Within a learned potential, harmonic, on a structure that the potential relaxed and DFT didn't, KAlSiO4 in I-4, #82 is found to have a frequency of the softest zone-centre optic mode with a machine-learning interatomic potential (negative when imaginary) of 101 cm⁻¹, a ML-potential frequency of the top Gamma-point phonon excluding the LO shift of 1042 cm⁻¹, a lowest cell-doubling zone-boundary phonon frequency (MLIP, imaginary modes shown as negative) of 23 cm⁻¹, a largest imaginary phonon frequency from a machine-learning potential (given as negative, 0 if none) of 0 cm⁻¹, a MLIP maximum phonon frequency of 1131 cm⁻¹ and a MLIP-predicted mean phonon wavenumber of 463 cm⁻¹.

Within DFT (r2SCAN), RbBeBr3 in Immm is found to have an electronic contribution to the dielectric constant of 2.84.

SrTmPb in I4/mmm, #139 was studied in DFT (r2SCAN), where its D_calc equals 7.56 g cm⁻³, its decomposition energy (negative if stable) equals 16 meV per atom and its N(EF) equals 0.32 per eV per atom.

Within the Wannier-Mott model (on r2SCAN's masses and permittivity), LiGaPo2 in I-42d is found to have an exciton radius in the hydrogenic Wannier-Mott model of 54.5 Å and a Wannier-Mott exciton binding energy of 0.016 eV.

CaIn6Sn2 in Fmmm, #69 was studied in DFT (r2SCAN), where its D_calc equals 6.70 g cm⁻³, its energy of cohesion equals 2.70 eV atom⁻¹ and its N(EF) equals 0.49 per eV per atom.

LaNi2H4 in P6/mmm, #191 was studied in DFT (r2SCAN), where its D_calc equals 6.16 g cm⁻³, its decomposition energy (negative if stable) equals 195 meV per atom, its energy of cohesion equals 3.50 eV atom⁻¹ and its N(EF) equals 0.23 per eV per atom.

Within vdW-DF3-opt2, InOI in Pmmn, #59 is found to have an E_f of -1.14 eV atom⁻¹.

K4SeS in I4_1/amd, #141 was studied in DFT (r2SCAN), where its E_f equals -1.28 eV atom⁻¹.